a free pair of neutral fluorine and neon atoms (most stable electronic state found, E = 0 for the dissociated atoms) was studied in scalar-relativistic Hartree-Fock (remark: not checked against measurements), where its E_int at R = 0.07 Å equals 11655.7 eV, its E_int at R = 0.1 Å equals 6916.2 eV, its E_int at R = 0.125 Å equals 4849.8 eV, its E_int at R = 0.15 Å equals 3572.1 eV, its E_int at R = 0.2 Å equals 2158.3 eV and its E_int at R = 0.25 Å equals 1414.6 eV.
a free pair of neutral strontium and iridium atoms (most stable electronic state found, E = 0 for the dissociated atoms) was studied in scalar-relativistic r2SCAN (remark: not checked against measurements), where its E_int at R = 0.8 Å equals 622.1 eV, its E_int at R = 0.9 Å equals 376.8 eV and its E_int at R = 1 Å equals 229.8 eV.